First-principles data

We ran DFT (r2SCAN) on CuTaO3F (space group P-1, triclinic) (T/K = 600) and found that its median speed of the phonons responsible for heat conduction along the easiest heat-flow direction is 2.4 km s⁻¹ and its median phonon lifetime (heat-carrying modes, κ_max direction) is 6.0 ps. When CsV3O8 (space group P21/m, monoclinic) (T/K = 300) is calculated with DFT (r2SCAN), the median vg (heat carriers, lowest-κ direction) is 1.4 km s⁻¹ and the median lifetime of the phonons responsible for heat conduction along the hardest heat-flow direction is 10 ps. When Cr2SiO4 (space group Fddd, orthorhombic) (T/K = 300) is calculated with r2SCAN+U, the median speed of the phonons responsible for heat conduction along the easiest heat-flow direction is 3.3 km s⁻¹ and the median phonon lifetime (heat-carrying modes, κ_max direction) is 12 ps. We ran DFT (r2SCAN) on LaAsP4 (space group P21/m, monoclinic) (T/K = 300) and found that its median speed of the phonons responsible for heat conduction along the easiest heat-flow direction is 1.9 km s⁻¹ and its median phonon lifetime (heat-carrying modes, κ_max direction) is 14 ps. When SrMnTeO6 (space group P312, trigonal) (T/K = 300) is calculated with r2SCAN+U, the median speed of the phonons responsible for heat conduction along the easiest heat-flow direction is 2.4 km s⁻¹ and the median phonon lifetime (heat-carrying modes, κ_max direction) is 13 ps. When SmBi2O4I (space group P4/mmm, tetragonal) (T/K = 600) is calculated with DFT (r2SCAN), the median speed of the phonons responsible for heat conduction along the easiest heat-flow direction is 1.7 km s⁻¹ and the median phonon lifetime (heat-carrying modes, κ_max direction) is 4.2 ps. When MgSbAsO6 (space group P-31c, trigonal) (T/K = 600) is calculated with DFT (r2SCAN), the median vg (heat carriers, lowest-κ direction) is 2.1 km s⁻¹ and the median lifetime of the phonons responsible for heat conduction along the hardest heat-flow direction is 5.4 ps. When α-B2O3 (space group P3121) (at 300 K) is calculated with DFT (r2SCAN), the median speed of the phonons responsible for heat conduction along the easiest heat-flow direction is 2.8 km s⁻¹ and the median phonon lifetime (heat-carrying modes, κ_max direction) is 4.5 ps. We ran r2SCAN+rVV10 on Lu2CAt2 (space group P-3m1, trigonal) (T/K = 300) and found that its median speed of the phonons responsible for heat conduction along the easiest heat-flow direction is 1.5 km s⁻¹ and its median phonon lifetime (heat-carrying modes, κ_max direction) is 10 ps. When YZnSbO (space group P4/nmm, tetragonal) (T/K = 600) is calculated with DFT (r2SCAN), the median vg (heat carriers, lowest-κ direction) is 2.0 km s⁻¹ and the median lifetime of the phonons responsible for heat conduction along the hardest heat-flow direction is 12 ps. We ran DFT (r2SCAN) on LiNb3O8 (space group Cm, monoclinic) (T/K = 300) and found that its median vg (heat carriers, lowest-κ direction) is 2.1 km s⁻¹ and its median lifetime of the phonons responsible for heat conduction along the hardest heat-flow direction is 6.7 ps. We ran r2SCAN+rVV10 on Ba2ScAlTe5 (space group Cmc21, orthorhombic) (T/K = 600) and found that its median vg (heat carriers, lowest-κ direction) is 1.1 km s⁻¹ and its median lifetime of the phonons responsible for heat conduction along the hardest heat-flow direction is 11 ps. When YNb3S6 (space group P63/mcm, hexagonal) (T/K = 300) is calculated with DFT (r2SCAN), the median speed of the phonons responsible for heat conduction along the easiest heat-flow direction is 2.5 km s⁻¹ and the median phonon lifetime (heat-carrying modes, κ_max direction) is 18 ps. When VOCl (space group Pmmn, orthorhombic) (T/K = 600) is calculated with r2SCAN+U+rVV10, the median vg (heat carriers, lowest-κ direction) is 1.6 km s⁻¹ and the median lifetime of the phonons responsible for heat conduction along the hardest heat-flow direction is 31 ps. When BiCuO3 (space group P21/c, monoclinic) (T/K = 300) is calculated with DFT (r2SCAN), the median vg (heat carriers, lowest-κ direction) is 1.2 km s⁻¹ and the median lifetime of the phonons responsible for heat conduction along the hardest heat-flow direction is 24 ps. We ran DFT (r2SCAN) on Pb2As3O6Br (space group P21/m, monoclinic) (T/K = 300) and found that its median speed of the phonons responsible for heat conduction along the easiest heat-flow direction is 1.5 km s⁻¹ and its median phonon lifetime (heat-carrying modes, κ_max direction) is 0.86 ps.